Calculated properties

formula & symmetry & functional & real part ε$_1$ of the complex permittivity for 633 nm light & imaginary dielectric function ε$_2$(633 nm) \\
\hline
Ni5GeP2 & Immm & DFT (r2SCAN) & -3.4 & 15 \\